{"compound": "HfO2(-111) (monoclinic, hydroxylated, 2.3 terminal OH nm⁻² + 2.3 bridging OH nm⁻²)", "system": "surface Hf atom (bonded to 6 O, and to Ru of the adsorbate; 1.6 Å below the adsorbate-free surface's top heavy atom) beside the adsorbed product of the step O-H* + Ru(EtCp)(dmpd) → O-Ru(EtCp)* + Hdmpd (dmpd = 2,4-dimethylpentadienyl), θ = 0.76 nm⁻²", "method": "r2SCAN+rVV10", "remark": "the product may have lower forms", "shortest bond length Hf-O [Å]": 2.00, "longest bond length Hf-O [Å]": 2.27, "bond length Hf-Ru (to the adsorbate) [Å]": 2.78}